Computed values

## GeO₅W [Amm2]
r2SCAN meta-GGA results
remark: doubtful: it includes the strain energy of another functional's geometry
formation enthalpy: -1.84 eV per atom

## MoAg [R-3m]
DFT (PBE) results
formation enthalpy: 0.50 eV per atom

## H₄MnNi [P4/mmm]
vdW-DF2 results
formation enthalpy: 0.08 eV per atom

## ordered Hf₀.₅Zr₀.₂₅Ti₀.₂₅Si [Pm]
PET-MAD-S 1.6 (machine-learned potential) results
formation enthalpy: -0.86 eV per atom

## TiNbCo4 [R-3m]
WC results
remark: doubtful: it includes the strain energy of another functional's geometry
formation enthalpy: -0.28 eV per atom

## Co₅CuNi₂ [P3m1]
r2SCAN meta-GGA results
remark: doubtful: it includes the strain energy of another functional's geometry
formation enthalpy: 0.02 eV per atom

## Cd2Os2O7 [Fd-3m]
DFT (PBE) results
remark: doubtful: it includes the strain energy of another functional's geometry
formation enthalpy: -1.01 eV per atom

## O₄Se₂Sn₃ [C2]
DFT-LDA results
remark: doubtful: it includes the strain energy of another functional's geometry
formation enthalpy: -1.05 eV per atom

## ordered NiSi₀.₇₅Ge₀.₂₅ [Pm]
DFT (PBE) results
formation enthalpy: -0.45 eV per atom

## MgCd2O3 [P3m1]
DFT (PBEsol) results
formation enthalpy: -1.51 eV per atom

## CaP₂Pd₂ [I4/mmm]
DFT (PBEsol) results
formation enthalpy: -0.93 eV per atom

## Ga₂NP [P-6m2]
PBE+D3(BJ) results
formation enthalpy: 0.36 eV per atom

## Au2In6Sn [P-3m1]
PBE+D3(BJ) results
remark: doubtful: it includes the strain energy of another functional's geometry
formation enthalpy: -0.11 eV per atom

## Ag3Au3Sn2 [R-3m]
DFT (PBEsol) results
remark: doubtful: it includes the strain energy of another functional's geometry
formation enthalpy: -0.03 eV per atom

## Bi₄Mg₄SrYb [C2/m]
DFT (PBEsol) results
remark: doubtful
formation enthalpy: -0.60 eV per atom

## ordered CdS₀.₅Te₀.₅ [Cm]
DFT (PBEsol) results
formation enthalpy: -0.46 eV per atom

## Al₂Zn [I4/mcm]
PET-OMAD-S (machine-learned potential) results
formation enthalpy: 0.05 eV per atom

## BiIn₃O₆ [R3]
rSCAN results
remark: doubtful: it includes the strain energy of another functional's geometry
formation enthalpy: -1.65 eV per atom

## CdCs₂F₆Ni [P4/mmm]
PBE+U results
formation enthalpy: -2.64 eV per atom

## PdAuAg6In4 [Cm]
WC results
remark: doubtful: it includes the strain energy of another functional's geometry
formation enthalpy: -0.15 eV per atom

## AlCdCuO₃ [P3m1]
DFT (PBEsol) results
formation enthalpy: -1.49 eV per atom

## BGaMn₂ [Pmn2₁]
MACE-MPA-0 (machine-learned potential) results
formation enthalpy: -0.09 eV per atom

## lanthanum silver oxysulfide [P3m1]
r2SCAN+D3(BJ)-ATM results
formation enthalpy: -1.95 eV per atom

## Ba₂NbO₆Zr [P4/mmm]
MACE-MPA-0 (machine-learned potential) results
formation enthalpy: -3.13 eV per atom

## ZrZnP [P-62m]
PW91 results
remark: doubtful: it includes the strain energy of another functional's geometry
formation enthalpy: -0.62 eV per atom

## ReS₄W [Pm]
PBE+D3(BJ) results
formation enthalpy: -0.69 eV per atom

## BrCl₂K₃ [P-6m2], P-6m2 ordering, 19% unlike pairs
LAK results
remark: doubtful: it includes the strain energy of another functional's geometry
formation enthalpy: -2.20 eV per atom

## ordered In₀.₅Ga₀.₅Se [P-6m2]
MACE-MPA-0+D3(BJ) (machine-learned potential) results
formation enthalpy: -0.54 eV per atom

## Nb4AsP3 [Cc], Cc order with 38% unlike pairs
PET-MAD-S 1.6 (machine-learned potential) results
formation enthalpy: -1.03 eV per atom

## manganese nickel nitride [P-4m2]
r2SCAN meta-GGA results
remark: doubtful: it includes the strain energy of another functional's geometry
formation enthalpy: -0.37 eV per atom

## ordered InSe₀.₇₅S₀.₂₅ [P-3m1], P-3m1 ordering, 17% unlike pairs
PET-OMAD-S+D3(BJ) (machine-learned potential) results
formation enthalpy: -0.46 eV per atom

## AgAl₉IrNi [P4mm]
DFT (PBE) results
formation enthalpy: -0.19 eV per atom